Calculated properties

[PET-OMat-S (machine-learned potential)] Hg2Cd4SeTe5 in P3m1: energy of formation = -0.37 eV per atom
[RPA@r2SCAN] SrHOBr in P6_3mc, hexagonal: energy of formation = -2.25 eV per atom
[optB88-vdW] ScPt2Zn in P4/mmm, tetragonal: energy of formation = -1.00 eV per atom
[SCAN] HfRuAl2 in F-43m, cubic: energy of formation = -0.61 eV per atom